DFT results

| formula | symmetry | case | method | result | lab value |
|---|---|---|---|---|---|
| Ga3Te2 | P63/mmc | - | r²SCAN+rVV10 | density 5.59 g/cm³; energy above competing phases 227 meV/atom; cohesive energy 2.93 eV/atom; states at Fermi level 0.34 per eV per atom | - |
| hexagonal BaCuO₂ | P6/mmm, no. 191 | - | r²SCAN+U | density 5.35 g/cm³; energy above competing phases 286 meV/atom | - |
| orthorhombic HfFeP | Pnma, no. 62 | without spin polarization | r2SCAN meta-GGA | volume 13.4 Å³ per atom | - |
| orthorhombic CuTiSbS₄ | Pmn2₁, no. 31 | - | r²SCAN+rVV10 | density 4.29 g/cm³; energy above competing phases 24 meV/atom; cohesive energy 4.27 eV/atom | - |
| triclinic Lu₂NiO₄ | P-1, no. 2 | - | r²SCAN+U | density 9.01 g/cm³; energy above competing phases 88 meV/atom | - |
| monoclinic BaCoInO₄ | Pc, no. 7 | - | r²SCAN+U | volume 14.2 Å³ per atom | - |
| hexagonal Ti₃Mn₃SnGe₂ | P-62m, no. 189 | - | r2SCAN meta-GGA | largest atomic moment 3.49 μB; magnetisation 0.62 T; size of the spin polarisation at Fermi level 3 %; lead of parallel spins over the best other order 145.1 meV per magnetic atom | - |
| Heusler Co2MnSi | Fm-3m | double counting: fixed, kelvin: 1200 | PBEsol+DMFT at 1200 K with a fixed double counting | magnetic ions' share of the states at the poorer edge of the gap by DMFT, taken as 0 if there is no gap or a wide band sets it 0.00 % | - |
| monoclinic FeRuTcO₆ | C2, no. 5 | - | r²SCAN+U | gain of the lowest order found, collinear or not, over the try's own 0.0 meV per magnetic atom; gain of a non-collinear order with the crystal held 0.0 meV per magnetic atom; gain of a non-collinear order over the lowest collinear one 0.0 meV per magnetic atom; gain of a non-coplanar order over the lowest flat or collinear one 0.0 meV per magnetic atom; lead of the lowest order, collinear or not, over parallel spins 0.0 meV per magnetic atom; magnetisation with spins free to turn 0.62 T | - |
| triclinic SrTaSO₇ | P1, no. 1 | - | r2SCAN meta-GGA | volume 13.4 Å³ per atom | - |
| trigonal CuFeO₂ | P3m1, no. 156 | - | r²SCAN+U | density 5.25 g/cm³ | CuFeO2 (delafossite, R-3m): density 5.41 g/cm³ (natural mineral) |
| Fe2O3 | P1 | - | r²SCAN+U | net moment 0.87 μB per atom | Fe2O3 (γ, spinel, Fd-3m): saturation moment per atom 0.46 μB |